Formula, Space group, Case, Method, Remark, Surface energy [J/m^2]
Li2EuGeS4, "I-42m, No. 121", "(100) surface, 6.5-Å-thick slab", GGA-PBEsol, -, 0.45
Au4GeBi2, "P2_1/m, No. 11", "(010) surface, 9.2-Å-thick slab", WC, doubtful: it includes the strain energy of another functional's geometry, 0.86
TaW3, "Immm, No. 71", "(010) surface, 6.7-Å-thick slab", MACE-MPA-0 (machine-learned potential), -, 3.16
TiNb, P4/mmm, "(110) surface, 12.1 Å film", GGA-PBEsol, -, 2.15
Rb2HgGeSe4, "I-4, No. 82", "(100) surface, 15.5-Å-thick slab", r²SCAN, -, 0.18
Sc3Au2Cu, P4/mmm, "(110) surface, 4.7 Å film", r²SCAN, -, 1.25
LaZnNiGe2, "I-4m2, No. 119", "(100) surface, 4.1-Å-thick slab", vdW-DF2, doubtful: it includes the strain energy of another functional's geometry, 0.76
Ta5W4Ru, "P4/mmm, No. 123", "(110) surface, 6.8-Å-thick slab", r²SCAN, -, 3.18
Pb5Se4Te, I4/mmm, "(001) surface, 15.4 Å film", r²SCAN, -, 0.23
CdGaNO, "Pca2_1, No. 29", "(100) surface, 11.6-Å-thick slab", SOGGA, doubtful: it includes the strain energy of another functional's geometry, 1.22
Mg3Hf2TaN6, "C2/m, No. 12", "(100) surface, 13.3-Å-thick slab", GGA-PBEsol, -, 1.33
Sc2Ni6Si, "P-3m1, No. 164", "(0001) surface, 21.2-Å-thick slab", PET-OMat-S (machine-learned potential), -, 1.53
Fe3Co3Ni, "I4mm, No. 107", "(110) surface, 8.7-Å-thick slab", r2SCAN+rVV10, doubtful: it includes the strain energy of another functional's geometry, 2.81
RuIrCuAl, "P4mm, No. 99", "(110) surface, 10.1-Å-thick slab", GGA-PBEsol, -, 2.30
Nb4VMn5, "P4/mmm, No. 123", "(101) surface, 8.8-Å-thick slab", GGA-PBEsol, -, 3.41
Bi2S2Se, "Immm, No. 71", "(010) surface, 11.1-Å-thick slab", DFT-LDA, doubtful: it includes the strain energy of another functional's geometry, 0.26
Sc4Pt3Ga, "R-3m, No. 166", "(11-20) surface, 11.6-Å-thick slab", r2SCAN+SOC, doubtful: it includes the strain energy of another functional's geometry, 1.23
MnP-type IrSi, Pnma, "(110) surface, 9.8 Å film", PET-MAD-S 1.6 (machine-learned potential), -, 2.29
TaPd2Cu, "I4/mmm, No. 139", "(100) surface, 3.8-Å-thick slab", HSE, doubtful: it includes the strain energy of another functional's geometry, 2.17
ordered Ga0.6Al0.4P, "Imm2, No. 44", "(100) surface, 3.9-Å-thick slab", HISS, doubtful: it includes the strain energy of another functional's geometry, 0.78
Ir2PtNiAl4, "P4mm, No. 99", "(110) surface, 8.3-Å-thick slab", MACE-MPA-0 (machine-learned potential), -, 1.53
Cd2OS, "I-42d, No. 122", "(110) surface, 7.7-Å-thick slab", GGA-PBEsol, -, 0.56
Ga3Al2P4Sb, "R3m, No. 160", "(11-20) surface, 3.9-Å-thick slab", r2SCAN+SOC, doubtful: it includes the strain energy of another functional's geometry, 0.61
α-sodium vanadium trioxide, -, "(001) surface, 11.1-Å-thick slab", r²SCAN, -, 0.55
InSn, "P-6m2, No. 187", "(11-20) surface, 14.6-Å-thick slab", optPBE-vdW, doubtful: it includes the strain energy of another functional's geometry, 0.38
YCo2Ga2, "P4/nmm, No. 129", "(100) surface, 4.0-Å-thick slab", HSE, doubtful: it includes the strain energy of another functional's geometry, 1.35
RuRhZnSn, "F-43m, No. 216", "(110) surface, 4.4-Å-thick slab", HISS+SOC, doubtful: it includes the strain energy of another functional's geometry, 1.94
CaMnF6, C2/m, "(100) surface, 3.9 Å film", GGA-PBEsol, -, 0.35
Ti2PBi, "P6_3/mmc, No. 194", "(11-20) surface, 7.3-Å-thick slab", GGA-PBEsol, -, 1.59
RuCo4Ni, "Amm2, No. 38", "(010) surface, 5.0-Å-thick slab", GGA-PBEsol, -, 3.02
Hg2ZnS3, "Cmc2_1, No. 36", "(100) surface, 6.0-Å-thick slab", PBEsol+SOC, doubtful: it includes the strain energy of another functional's geometry, 0.27
YNiIn, "P-62m, No. 189", "(10-10) surface, 6.4-Å-thick slab", HSE, doubtful: it includes the strain energy of another functional's geometry, 1.45